Al2SiO5 on GaN(0001), added Ge atom (bonded to 3 N at 1.80 to 1.81 Å; 1.3 Å into the GaN from the interface at the Ga face (0001) of GaN) at a Ga dangling bond (backed by three N) with Ge in place of the Ga (charge +2; 1.3 Å into the GaN from the interface at the Ga face (0001) of GaN) in a stack | HSE06 (remark: one small model of the interface) | IAO partial charge on Ge in the ground state 1.33 e
pseudomorphic Si0.5Ge0.5 on Si(001), Ge atom (bonded to 2 Ge at 2.45 to 2.46 Å and 1 Si at 2.52 Å; 2.1 Å from the defect's centre; 6.3 Å into the Si0.5Ge0.5 from the interface) at a Ge vacancy (charge 0; 7.8 Å into the Si0.5Ge0.5 from the interface) in a stack | HSE06 (remark: one small model of the interface) | IAO partial charge on Ge in the ground state -0.04 e
SiO2 on relaxed Si0.25Ge0.75(001), Ge atom (bonded to 1 Si at 2.47 Å and 2 Ge at 2.47 to 2.48 Å; 0.0 Å from the defect's centre; 0.5 Å into the Si0.25Ge0.75 from the interface) at a Ge dangling bond (backed by two Ge and one Si) (charge 0; spin moment 1 μB; 0.5 Å into the Si0.25Ge0.75 from the interface) in a stack | HSE06 (remark: one small model of the interface; the alloy is an ordered stand-in) | IAO partial charge on Ge in the ground state -0.07 e
SiO2 on (001)-oriented Si0.75Ge0.25 strained to match the silicon lattice, Ge atom (bonded to 3 Si at 2.41 to 2.53 Å and 1 Ge at 2.43 Å; 3.6 Å from the defect's centre; 6.5 Å into the Si0.75Ge0.25 from the other interface) at a Si vacancy (charge 0; 8.9 Å into the Si0.75Ge0.25 from the interface) in a stack | HSE06 (remark: one small model of the interface; the alloy is an ordered stand-in) | IAO partial charge on Ge in the ground state -0.06 e